First-principles data

| compound | symmetry | case | functional | remark | result |
|---|---|---|---|---|---|
| P-doped Σ11 (113)[1-10] symmetric tilt grain boundary in fcc Cu | - | segregation site: most open Cu, boundary area per solute atom = 0.85 nm² | r2SCAN | this method missed its lab check | segregation energy relative to a substitutional site in bulk Cu (negative = favorable segregation) -0.06 eV |
| amorphous In-Ga-Zn-O (In:Ga:Zn = 1:2:1) | - | O atom (neighbours Ga at 1.82 Å (which has 4 O), Ga at 1.89 Å (5 O), In at 2.09 Å (5 O); 2.66 Å from the defect) at an O vacancy (charge 0; the missing O was bonded to 1 In, 2 Ga and 1 Zn; nearest metals Ga at 1.6 Å, In at 1.7 Å, Ga at 2.5 Å, Zn at 2.6 Å and In at 3.8 Å), spectrum broadened by 1 eV, photon energies calibrated using the experimental ZnO peak | r2SCAN with half a core hole | not checked against measurements; a learned potential made the glass | σ$_{peak}$ (O K-edge absorption, 1st of 3 peaks) 1.00 Mb; cross section at the 2nd of 3 maxima in the O K-edge NEXAFS 0.83 Mb; O K-edge absorption cross section at the 3rd of 3 peaks 1.04 Mb |
| reaction EtCpH* → (EtCp)* + H* on Ru/Si-terminated CsCl-type RuSi(110) | - | EtCpH: 1-ethylcyclopentadiene | rev-vdW-DF2 | not checked against measurements | reaction energy at infinite separation of the adsorbed species 0.17 eV |
| gaseous Ru(CO)2(OH2) | - | name: aquadicarbonylruthenium | ωB97M-V//ωB97X-D3(BJ) | not checked against measurements | IE_ad 6.58 eV |
| 3C-SiC (F-43m) with P on 1.56% of the Si sites (7.6×10²⁰ cm⁻³) | - | periodic array of neutral dopants, at the undoped r2SCAN lattice, no spin-orbit coupling | r2SCAN | not checked against measurements | penetration of the Fermi level into the conduction band 0.415 eV |
| one K atom on free-standing monolayer 1H-MoSe2 with two Se vacancies, one in each face and as close as they can be | - | where it lands | r2SCAN+rVV10 | this method missed its lab check | distance of the atom from the monolayer mid-plane 3.36 Å |
| a-SiCN:H with 39 at.% H (modeled as Si$_{36}$N$_{22}$C$_{28}$H$_{54}$) | - | reaction Si-H + H2 → Si-H + H2 of one molecule with one Si-H bond, cleavage of one 1.48 Å bond chosen for a low-lying transition state, between an attacked Si bonded to 1 H and 3 C and a leaving H bonded to 1 Si | r2SCAN on r2SCAN+rVV10 geometries | barely checked against measurements; the glass is a bond-switching model; other bonds change too; probably about 0.2 eV too low, to judge by coupled cluster on molecules; the highest of 2 saddles | E(TS) − E(free molecule) − E(empty glass) 1.90 eV; activation energy E$_{a}$ from the lowest-energy pre-reaction state at the bond 1.61 eV |
| vacuum-separated ZrO$_{2}$ (100) slab containing 7 cation planes and constructed from the antipolar orthorhombic structure (space group Pbca) | - | indices based on a 10.1 × 5.3 × 5.1 Å unit cell, bare surfaces | r2SCAN+rVV10 | not checked against measurements | interlayer spacing between cation layers 1 and 2 (numbered from the surface with the higher vacuum level) 2.621 Å; interlayer spacing between cation layers 2 and 3 (numbered from the surface with the higher vacuum level) 2.553 Å; interlayer spacing between cation layers 3 and 4 (numbered from the surface with the higher vacuum level) 2.700 Å; interlayer spacing between cation layers 4 and 5 (numbered from the surface with the higher vacuum level) 2.329 Å; interlayer spacing between cation layers 5 and 6 (numbered from the surface with the higher vacuum level) 2.714 Å; interlayer spacing between cation layers 6 and 7 (numbered from the surface with the higher vacuum level) 2.274 Å |
| initially bare Ru(0001), after adsorbing 5.3 O per nm² | - | removal of one surface atom as Ru(g), 0.76 nm² cell | r2SCAN+rVV10 | not checked against measurements; an upper bound | ΔE$_{rem}$ (minimum over sites found, any ligands supplied by the surface) 8.10 eV |
| the gas-phase dissociative electron attachment e⁻ + tBuOH → CH3C(CH2)(CH3)OH⁻ + H | - | parent molecule: tert-butanol | ωB97M-V//ωB97X-D3(BJ) | not checked against measurements | 0 K thermochemical limit for the reaction 3.69 eV |
| initially bare InP(110) surface at HF coverage of 6.1 nm⁻² | - | surface unit cell of 1.47 nm² | rev-vdW-DF2//r2SCAN+rVV10 | r2SCAN+rVV10 missed its lab check on level shifts | shift of the vacuum level from the unmodified surface, relative to the potential deep in the slab 0.53 eV |
| La$_{3}$Sn$_{5}$ | #63 | geometry optimized at the r²SCAN level, axis convention b < a < c | HSE06 | - | G/A (ballistic) across (111) 0.268 ×10¹⁵ S/m² |
| thermal ALD of Rh on Rh(111) using Rh(Me-amd)(CO)$_{2}$ and CH$_{3}$OH | - | doses: 10 Pa for 2 s then 100 Pa for 10 s, with 5 s purges, Me-amd: N,N'-dimethylacetamidinate | a mean-field microkinetic model on r2SCAN+rVV10//rev-vdW-DF2 (worse than guessing on published processes) | this model missed its lab check; the model has no sink for the precursor's carbon, so any that stays limits growth; the slab's lower magnetic state isn't used; self-limited growth, with solid C favoured | net number of Rh atoms deposited per unit area per cycle at 300 °C 1.2 atoms/nm² |
| single Si adatom on clean AlN(10-10) | - | - | transition-state theory on PBEsol with r2SCAN+rVV10's prefactor | the same calculation in r2SCAN+rVV10 missed its lab check on barriers | surface-diffusion hop rate per path, second-lowest-barrier direction, 25 °C 1.5e-21 s⁻¹; surface-diffusion hop rate per path, second-lowest-barrier direction, 100 °C 9.8e-15 s⁻¹; surface-diffusion hop rate per path, second-lowest-barrier direction, 250 °C 5.9e-07 s⁻¹; surface-diffusion hop rate per path, second-lowest-barrier direction, 400 °C 0.012 s⁻¹ |
| Ce-substituted Pca2₁ ZrO$_{2}$, 6.25% of cation sites | - | (001) layer under equibiaxial strain of -2%, one Zr$_{30}$Ce$_{2}$O$_{64}$ special quasi-random cell, domain-wall-free polarization reversal through the tetragonal phase | r2SCAN | not checked against measurements | barrier height for polarization switching 34.4 meV per formula unit; energy of the switched state relative to the initial state, with the dopant sites unchanged 2.8 meV per formula unit; P$_{s}$ = ΔP/2 along the c axis 55.8 μC/cm2 |
| clean In$_{2}$O$_{3}$(111), bixbyite (D5_3) structure | - | reaction In* + HfCl4(g) → [1 Hf in In's place, with 1 Cl adsorbed]* + InCl3(g) at a top In atom (originally bonded to 5 O), surface unit cell of 1.78 nm² | rev-vdW-DF2//r2SCAN+rVV10 | not checked against measurements | ΔE of the conversion reaction -1.97 eV |